Computed values

Q: What does r2SCAN meta-GGA give for the (111) surface plane of L12 TaRh3 (8.9 Å slab)?
A: The mean nearest-neighbour (NN) spacing is 2.599 Å, the vertical distance between the film's topmost and bottommost nuclei is 6.619 Å and the shortest interatomic distance d_min is 2.593 Å.

Q: What does DFT (PBEsol) give for the (010) surface plane of CrFe2Rh3 [#65] (5.6 Å slab) (remark: doubtful)?
A: The mean nearest-neighbour (NN) spacing is 2.549 Å, the vertical distance between the film's topmost and bottommost nuclei is 3.735 Å and the shortest interatomic distance d_min is 2.511 Å.

Q: What does HSE06 hybrid DFT give for the (100) surface plane of Cs2SnCl2At2 [#139] (8.3 Å slab)?
A: The mean nearest-neighbour (NN) spacing is 3.160 Å, the vertical distance between the film's topmost and bottommost nuclei is 5.677 Å and the shortest interatomic distance d_min is 2.709 Å.

Q: What does r2SCAN meta-GGA give for the (110) surface plane of PdAg8 [#139] (12.1 Å slab)?
A: The mean nearest-neighbour (NN) spacing is 2.839 Å, the vertical distance between the film's topmost and bottommost nuclei is 10.08 Å and the shortest interatomic distance d_min is 2.825 Å.

Q: What does r2SCAN meta-GGA give for the (100) surface plane of Ir3Se2Te4 [#12] (9.7 Å slab)?
A: The mean nearest-neighbour (NN) spacing is 2.542 Å, the vertical distance between the film's topmost and bottommost nuclei is 8.368 Å and the shortest interatomic distance d_min is 2.504 Å.

Task: estimate the HSE06 hybrid DFT result for the (11-20) surface plane of Pb3SnO6 [#148] (5.9 Å slab).
Answer: mean nearest-neighbour (NN) spacing 2.066 Å, vertical distance between the film's topmost and bottommost nuclei 5.122 Å and shortest interatomic distance d_min 1.958 Å

Task: estimate the r2SCAN meta-GGA result for the (001) surface plane of V2MoO6 [#136] (16.5 Å slab).
Answer: mean nearest-neighbour (NN) spacing 1.903 Å, vertical distance between the film's topmost and bottommost nuclei 15.81 Å and shortest interatomic distance d_min 1.793 Å

Q: What does r2SCAN meta-GGA give for the (10-10) surface plane of W2Co3Ni3 [#155] (9.7 Å slab)?
A: The mean nearest-neighbour (NN) spacing is 2.349 Å, the vertical distance between the film's topmost and bottommost nuclei is 8.269 Å and the shortest interatomic distance d_min is 2.282 Å.